[DFT (PBEsol)] MoWN (space group Imma, no. 74): cell volume per atom = 12 A^3/atom
[r²SCAN+SOC] GaTaHfC (space group P-3m1, no. 164), -0.5% biaxial strain in the (11-20) plane: cell volume per atom = 15 A^3/atom